## InGa<sub>2</sub>TeSe<sub>2</sub> (space group P3m1), (0001) in-plane biaxial strain of +2%
HSE06+D3 results
lattice parameter a: 4.034 Å
c-axis length: 24.97 Å
calculated density: 5.094 g/cm3
nearest-neighbor distance averaged over all atoms: 2.583 Å
min. Se–1NN distance: 2.544 Å
maximum distance from Se to its first-shell neighbors: 2.639 Å

## trigonal NiBaO₂ (space group #152), ↑↑↓
r2SCAN results
computed band gap: 0.16 eV

## Ti<sub>3</sub>Fe<sub>2</sub>Pd (space group P4/mmm)
PET-OMat-S (machine-learned potential) results
bulk modulus K: 168 GPa

## Pd<sub>3</sub>Al<sub>2</sub>Sn<sub>3</sub> (space group R-3m)
rev-vdW-DF2 results
computed band gap: 0.00 eV

## W<sub>3</sub>CrB<sub>4</sub> (space group Imm2)
LDA results
N(E) within ~0.2 eV of E<sub>F</sub>: 0.443 states/eV per atom

## SnGeBi4Se8, sheet, +4% biaxial strain in its plane
rev-vdW-DF2 results
remark: doubtful
work function φ: 5.99 eV

## NbMoCo<sub>4</sub> (space group F-43m), at the lattice parameters of MnNbCo<sub>4</sub>
vdW-DF2 results
computed band gap: 0.00 eV

## Lu2AsTe (space group P63/mmc)
HISS+SOC results
N(E) within ~0.4 eV of E<sub>F</sub>: 0.331 states/eV per atom

## Rh<sub>4</sub>Ni<sub>3</sub>PtGe<sub>4</sub> (space group P-43m)
PBEsol results
volume: 14.6 Å³/atom

## Hf<sub>4</sub>ZrRh (space group P4/mmm), ε_[001] = -0.5%, uniaxial
r2SCAN results
strain averaged over the two transverse directions: 0.177 %

## UO<sub>3</sub> (space group Pm-3m)
HSE06 results
calculated density: 6.852 g/cm3
nearest-neighbor distance averaged over all atoms: 2.054 Å
lattice parameter a: 4.108 Å
minimum U–neighbor distance d<sub>min</sub>: 2.054 Å
observed: density = 6.67 g/cm³ (δ, X-ray), a = 4.156 Å (ReO3 type)

## NbW3S5Te3 (space group P3m1), -1.5% biaxial strain in the (0001) plane
rev-vdW-DF2 results
N(E) within ~0.4 eV of E<sub>F</sub>: 0.336 states/eV per atom
total energy per atom referenced to zero strain: 6.101 meV per atom
average in-plane stress (σ<sub>xx</sub> + σ<sub>yy</sub>)/2 (tensile > 0): -2.828 GPa